Simulation summary

oxygen vacancy (V_O) with adjacent lanthanum-for-hafnium substitution (2 La for 2 Hf) near the interface of amorphous In$_{2}$O$_{3}$ with amorphous HfO$_{2}$, 1.0 Å into the amorphous HfO2 from interface 1 by DFT (r2SCAN) (remark: one site in one model; shallow levels aren't counted) -> stable charge with the Fermi level at the VBM of amorphous In2O3 2 e, stable charge with the Fermi level at the CBM of amorphous In2O3 0.00 e